r²SCAN+rVV10 run on Mg₄Te₃S (No. 25) finished: shear modulus = 15 GPa, Young's modulus = 40 GPa